compound	symmetry	system	method	remark	net spin on the atom (in its Voronoi cell) [electrons]
A-type lanthanum sesquioxide	-	V(O)-Hf(La), charge 0, spin 1/2, on the O site with 4 La at a mean 2.39 Å, about Cs symmetry, nucleus: La with 6 O at 2.37 to 2.79 Å, with the most spin, mean of 2 alike	r2SCAN on HSE06 geometries	this charge is never the stable one	0.137
monoclinic hafnium(IV) oxide	P2_1/c	Zr(Hf)-Ta(Hf), charge 0, spin 1/2, about C1 symmetry, nucleus: Hf with 7 O at 2.04 to 2.25 Å, 3.44 Å from the atom with the most spin	PBEsol on HSE06 geometries	-	0.017
4H-carborundum	P6_3mc	Sc(Si)-O(C), 4H polytype, charge 0, spin 1/2, on the hexagonal site of C and the quasi-cubic site of Si, about C1 symmetry, nucleus: Si with 4 C at 1.87 to 1.89 Å, 2.93 Å from the atom with the most spin	PBEsol on HSE06 geometries	-	0.029
zinc-blende GaP	F-43m	Zr on Ga's site, charge -1, spin 1, about Td symmetry, nucleus: P with 4 Ga at 2.35 to 2.36 Å, 5.98 Å from the atom with the most spin, mean of 12 alike	r2SCAN on HSE06 geometries	-	0.008